According to RPBE, TiAl in #187 has a volume of 17 Å³ per atom.
At the vdW-DF-C09 level, ordered Sn0.875Ge0.125O in #8 (remark: doubtful: it relaxed to a cell whose proportions differ from the given one's by over 8%) shows a volume of 17 Å³ per atom.